{"formula": "Cu3SbTeS3", "sg": "Cm", "xc": "DFT-LDA", "DOS near EF (about ±0.4 eV) [states/eV per atom]": 0.408}
{"formula": "γ-Nb5Si3", "case": "vanadium atom occupying a Si lattice site, 1 in 12", "xc": "HSE06 hybrid DFT", "DOS near EF (about ±0.4 eV) [states/eV per atom]": 0.455}
{"formula": "Sc5Bi4Te", "sg": "I4/m", "case": "neutral O interstitial defect, 30-atom cell", "xc": "DFT (PBEsol)", "DOS near EF (about ±0.4 eV) [states/eV per atom]": 0.275}
{"formula": "In4SbTe3", "sg": "I4/mmm", "case": "Br substituting for Te (site 2 of 2), 1 in 12", "xc": "r2SCAN meta-GGA", "DOS near EF (about ±0.4 eV) [states/eV per atom]": 0.345}
{"formula": "ordered Zr0.5Ti1.5CS", "sg": "P3m1", "case": "neutral Zr vacancy, 32-atom cell", "xc": "MGGAC", "DOS near EF (about ±0.4 eV) [states/eV per atom]": 0.323}
{"formula": "Sc4Ir7Ge6", "sg": "Im-3m", "case": "Ga atom occupying a Ge lattice site, 1 in 12", "xc": "r2SCAN meta-GGA", "DOS near EF (about ±0.4 eV) [states/eV per atom]": 0.390}
{"formula": "TiMo2Al2", "sg": "P4/mbm", "xc": "r2SCAN meta-GGA", "DOS near EF (about ±0.4 eV) [states/eV per atom]": 0.363}
{"formula": "CrRh2Se4", "sg": "P-1", "case": "Ir atom occupying a Rh lattice site, 1 in 8", "xc": "r²SCAN+rVV10", "DOS near EF (about ±0.4 eV) [states/eV per atom]": 0.343, "net spin magnetisation per cell [Bohr magnetons]": 0.045, "highest spin moment of any atom [Bohr magnetons]": 3.373}
{"formula": "Sc2HfP2", "sg": "P4/mbm", "case": "Se atom occupying a P lattice site, 1 in 16", "xc": "r²SCAN+D3(BJ)", "DOS near EF (about ±0.4 eV) [states/eV per atom]": 0.636}
{"formula": "ZrPd2Au", "sg": "I4/mmm", "case": "Cu atom occupying a Pd lattice site, 1 in 16", "xc": "r2SCAN meta-GGA", "DOS near EF (about ±0.4 eV) [states/eV per atom]": 0.346}
{"formula": "Pt2Pd5Al", "sg": "Pbam", "case": "neutral Pd vacancy (site 3 of 3), 32-atom cell", "xc": "r²SCAN+SOC", "DOS near EF (about ±0.4 eV) [states/eV per atom]": 0.954}
{"formula": "V6IrNi", "sg": "Pm-3", "case": "Au substituting for Ir, 1 in 4", "xc": "DFT-LDA", "DOS near EF (about ±0.4 eV) [states/eV per atom]": 1.157}
{"formula": "ordered TaW0.5Mo0.5S4", "sg": "P3m1", "xc": "r²SCAN+SOC", "DOS near EF (about ±0.4 eV) [states/eV per atom]": 0.307}
{"formula": "Mg6Rh2Pd", "sg": "P-3m1", "case": "Zn atom occupying a Mg lattice site (next to 3 Mg, 1 Pd and 3 Rh), 1 in 24", "xc": "r²SCAN+D3(BJ)", "DOS near EF (about ±0.4 eV) [states/eV per atom]": 0.305}
{"formula": "Sr5Pb3F", "sg": "Fmmm", "xc": "r²SCAN+SOC", "DOS near EF (about ±0.4 eV) [states/eV per atom]": 0.482}
{"formula": "Y2Pt5Cu5", "sg": "Pmmm", "xc": "HSE06 hybrid DFT", "DOS near EF (about ±0.4 eV) [states/eV per atom]": 0.268}
{"formula": "La5Ir2Sb", "sg": "Fmmm", "case": "Bi substituting for Sb, 1 in 4", "xc": "rev-vdW-DF2", "DOS near EF (about ±0.4 eV) [states/eV per atom]": 0.878}
{"formula": "HfZrBi", "sg": "I4mm", "xc": "r²SCAN+SOC", "DOS near EF (about ±0.4 eV) [states/eV per atom]": 0.699}
{"formula": "YbAl2", "sg": "Fd-3m", "case": "neutral O interstitial defect, 24-atom cell", "xc": "optB86b-vdW", "DOS near EF (about ±0.4 eV) [states/eV per atom]": 0.447}
{"formula": "orthorhombic RuB2", "case": "In atom occupying a Ru lattice site, 1 in 8", "xc": "DFT (PBEsol)", "DOS near EF (about ±0.4 eV) [states/eV per atom]": 0.301}
{"formula": "Ta2NbAl9", "sg": "I4/mmm", "case": "neutral Nb vacancy, 48-atom cell", "xc": "DFT (PBEsol)", "DOS near EF (about ±0.4 eV) [states/eV per atom]": 0.221}
{"formula": "2H-TaS2", "sg": "P63/mmc", "case": "O atom occupying a S lattice site, 1 in 16", "xc": "r²SCAN+D3(BJ)", "remark": "doubtful: the cells may differ in a second way, such as a distortion that only some of them made, so their differences needn't come from the stated change", "DOS near EF (about ±0.4 eV) [states/eV per atom]": 0.569}
{"formula": "ScGaAl", "sg": "P-6m2", "xc": "DFT-LDA", "DOS near EF (about ±0.4 eV) [states/eV per atom]": 0.382}
{"formula": "MoAl5", "sg": "R-3c", "case": "Pt atom occupying a Mo lattice site, 1 in 8", "xc": "DFT (PBEsol)", "DOS near EF (about ±0.4 eV) [states/eV per atom]": 0.314}
{"formula": "YScGa", "sg": "P4/nmm", "case": "Sm atom occupying an Y lattice site, 1 in 8", "xc": "HSE06 hybrid DFT", "remark": "doubtful: the cells may be in different spin or electronic states, so their differences needn't come from the stated change", "DOS near EF (about ±0.4 eV) [states/eV per atom]": 0.554, "net spin magnetisation per cell [Bohr magnetons]": 14.21}
{"formula": "Sc3C2", "sg": "P-3m1", "case": "N atom occupying a C lattice site, 1 in 14", "xc": "v2-sregTM", "DOS near EF (about ±0.4 eV) [states/eV per atom]": 0.428}
{"formula": "Hf2Ti4In2C", "sg": "I4/mmm", "case": "neutral In-on-Ti antisite defect, 36-atom cell", "xc": "r2SCAN meta-GGA", "DOS near EF (about ±0.4 eV) [states/eV per atom]": 0.864}
{"formula": "MgLaPtGe2", "sg": "I-4m2", "xc": "HSE12s", "DOS near EF (about ±0.4 eV) [states/eV per atom]": 0.204}
{"formula": "CaPd2Sb", "sg": "Pnma", "case": "Ta atom occupying a Ca lattice site, 1 in 8", "xc": "HSEsol", "DOS near EF (about ±0.4 eV) [states/eV per atom]": 0.232}
{"formula": "Fe3Ge", "sg": "Pm-3m", "case": "Sb atom occupying a Ge lattice site, 1 in 8", "xc": "r²SCAN+rVV10", "DOS near EF (about ±0.4 eV) [states/eV per atom]": 0.453, "spin polarization near the Fermi level [%]": -11.07, "highest spin moment of any atom [Bohr magnetons]": 2.744}
{"formula": "Mg3Y3AuAgCu", "sg": "P3", "xc": "r2SCAN meta-GGA", "DOS near EF (about ±0.4 eV) [states/eV per atom]": 0.752}
{"formula": "Zr4Co3RuSi4", "sg": "P-1", "xc": "r²SCAN+rVV10", "DOS near EF (about ±0.4 eV) [states/eV per atom]": 0.521, "ΔH_mix relative to ZrCoSi (Cmcm) and ZrRuSi (Cmcm) [meV per atom]": 0.856}